YInAl2O6 [R32], (0001) biaxial strain, ε = -3% by PBE0 => calculated band gap 4.7 eV